Computed values

Compound & Space group & System & Method & Formation energy from the elements [eV/atom] & lab value \\
\hline
PtIrO4 & Cmmm & - & r2SCAN & -0.76 & - \\
CuScTe$_{2}$ & P3m1, #156 & - & HSE06+D3 & -0.93 & - \\
P1 S1 Se2 Tl1 & #71 & - & r2SCAN+rVV10 & -0.30 & - \\
ordered Mg$_{0.75}$Hg$_{0.25}$ & Pm$\bar{3}$m, #221 & - & r2SCAN & -0.14 & Mg3Hg (phase not stated): formation enthalpy = -84.5 kJ/mol (298 K, Knudsen effusion mass spectrometry) \\
(NO2)H3F4 & Cm & - & rev-vdW-DF2 & -1.16 & - \\
NO$_{2}$Cl & Pmmn, #59 & - & optB86b-vdW & -0.27 & - \\
MgPo$_{6}$Te$_{2}$ & P4/nmm, #129 & - & r2SCAN & -0.17 & - \\
Tl4AuTe2I & I4/mcm & no spin & r2SCAN+rVV10 & -0.26 & - \\
KGeCl3 & R3c & - & r2SCAN & -1.46 & - \\
Nb$_{3}$Re & Immm, #71 & - & r2SCAN & -0.23 & - \\
MnSn2F6 & P1 & - & r2SCAN & -2.55 & - \\
Li$_{3}$AlF$_{6}$ & R3, #146 & - & r2SCAN & -3.47 & Li3AlF6 (B): formation enthalpy = -808.7 kcal/mol (298 K) \\
RbCl$_{5}$ & Fmm2, #42 & - & r2SCAN+rVV10 & -0.90 & - \\
Nb$_{2}$O$_{5}$ & C2, #5 & - & r2SCAN+rVV10 & -2.59 & Nb2O5 (phase not stated): formation enthalpy = -1901 kJ/mol (298 K) \\
C2 N4 Na1 Sc1 & #10 & - & r2SCAN+rVV10 & -0.84 & - \\
beta-SnSe & Cmcm, #63 & - & rev-vdW-DF2 & -0.46 & formation enthalpy = -94.5 kJ/mol (β, 298 K) \\